1. CdZnSi2O6 in R3, under uniaxial strain of -3% in the [1-100] direction: PET-OMAD-S (machine-learned potential) volume 9.7 Å³/atom
2. TiNb3C2N2 in P-6m2: PBE volume 10.7 Å³/atom
3. WC-type MoC: r²SCAN volume 10.4 Å³/atom
4. Y3CF5 in P-62m: r²SCAN volume 14.4 Å³/atom
5. AgInCr4Se8 in F-43m, (111) plane strained biaxially by -0.75%: MACE-MPA-0 (machine-learned potential) volume 22.6 Å³/atom
6. ordered Sn0.5Ge0.5Se2 in P-3m1, under uniaxial strain of -2.4% in the [0001] direction: r2SCAN+D3(BJ) volume 24.1 Å³/atom
7. Al2Ga2SbBi3 in Pm: MACE-MPA-0 (machine-learned potential) (remark: doubtful: it relaxed to a cell whose proportions differ from the given one's by over 8%) volume 30.9 Å³/atom
8. SrPt2As2 in P4/nmm: PBEsol volume 19.6 Å³/atom
9. HfRe2 in P63/mmc, (0001) plane strained biaxially by +0.75%: PBEsol volume 17.0 Å³/atom
10. AgInSeS in I212121, (010) plane strained biaxially by +1%: PET-MAD-S 1.6+D3(BJ) (machine-learned potential) volume 25.8 Å³/atom
11. ordered Ta0.5Nb0.5P in Pmm2, under uniaxial strain of +0.5% in the [100] direction: LDA volume 15.5 Å³/atom
12. Ni3Ag3Sn2 in P4mm, at 2 GPa: MACE-MPA-0 (machine-learned potential) volume 15.8 Å³/atom